First-principles data

RPBE//r2SCAN+rVV10 predicts that the reaction O-H* + BCl3 → O-BCl2* + HCl (first ligand exchange) on silanol-terminated SiO2(101) in the α-cristobalite structure, α_OH = 4.9 OH/nm² (single silanols only) (in-plane supercell area 1.63 nm²) (remark: r2SCAN+rVV10 missed its lab check on barriers; a lower path may exist; other bonds change too) has an activation energy from the adsorbed state of 0.55 eV and an effective energy barrier including the desorption step (largest climb from any state to any later state) of 0.71 eV.